Crystal  Space group  System  Method  Remark  E_surf [J m-2]
tetragonal YCo4Sn6  I-42m, tetragonal  (001) slab, 4.6 Å thick layer  PBEsol  -  1.31
La2PdIn2  C2/m  (010) surface, 6.0 Å film  rev-vdW-DF2  -  1.02
monoclinic Pd6CuGa5  P2/m, monoclinic  (001) slab, 18.4 Å thick layer  HSE12s  doubtful: it includes the strain energy of another functional's geometry  1.01
trigonal BaV2CoO8  P-3, trigonal  (10-10) slab, 4.5 Å thick layer  PBEsol  -  0.46
monoclinic vanadium trioxide (V2O3)  C2/m, monoclinic  (100) slab, 9.9 Å thick layer  LDA  doubtful: it includes the strain energy of another functional's geometry  1.15
monoclinic Rb2ZnAsH  P2_1/m, monoclinic  (100) slab, 13.4 Å thick layer  HSE06  -  0.12
orthorhombic ytterbium dibromide (YbBr2)  Pbcn, orthorhombic  (001) slab, 10.8 Å thick layer  r²SCAN  -  0.33
tetragonal BaAu2Sn2  P4/nmm, tetragonal  (100) slab, 4.8 Å thick layer  PBEsol  -  0.68
Pt7Ag4  C2/m  (001) surface, 20.1 Å film  PET-OMAD-S (machine-learned potential)  -  1.67
orthorhombic Y3Ni2Si2  Immm, orthorhombic  (100) slab, 6.0 Å thick layer  PBEsol  -  1.63
Sc5PdGa4  P4/mmm  (101) surface, 13.0 Å film  r²SCAN  -  1.56
Mg4RhPd2Au  R-3m  (11-20) surface, 4.5 Å film  r²SCAN  -  1.17
orthorhombic Cd4ZnS4Se  Imm2, orthorhombic  (100) slab, 8.1 Å thick layer  PBEsol  -  0.40
MgHfAs2  R-3m  (11-20) surface, 5.7 Å film  HSE06  doubtful: it includes the strain energy of another functional's geometry  1.37
tetragonal YbCr2Si2  I4/mmm, tetragonal  (100) slab, 7.4 Å thick layer  PBEsol  doubtful  2.10
LiMgPdSn-type TiFeCoSn  -  (110) slab, 8.5 Å thick layer  SOGGA  doubtful: it includes the strain energy of another functional's geometry  2.31
Ti6Pb2O  P-3m1  (10-10) surface, 20.6 Å film  r2SCAN+rVV10  -  1.57
tetragonal Ti2Rh4Ni2B  I4/mmm, tetragonal  (101) slab, 17.7 Å thick layer  vdW-DF2  doubtful: it includes the strain energy of another functional's geometry  1.69
tetragonal Ag2InBS4  I-4, tetragonal  (100) slab, 13.9 Å thick layer  HSE06  -  0.60
ZrAg5  P4/mmm  (110) surface, 4.1 Å film  HSE06  doubtful: it includes the strain energy of another functional's geometry  1.07
orthorhombic Ga2AlN2P  Imm2, orthorhombic  (100) slab, 6.8 Å thick layer  r2SCAN+SOC  doubtful: it includes the strain energy of another functional's geometry  1.07
monoclinic Pd2AsSe  P2_1/c, monoclinic  (001) slab, 14.2 Å thick layer  r2SCAN+rVV10  doubtful: it includes the strain energy of another functional's geometry  1.07
tetragonal Hf4NbC5  I4/m, tetragonal  (100) slab, 7.2 Å thick layer  HSE06  doubtful: it includes the strain energy of another functional's geometry  2.62
monoclinic Cu2CdGeSSe3  Cm, monoclinic  (010) slab, 4.0 Å thick layer  AM05  doubtful: it includes the strain energy of another functional's geometry  0.43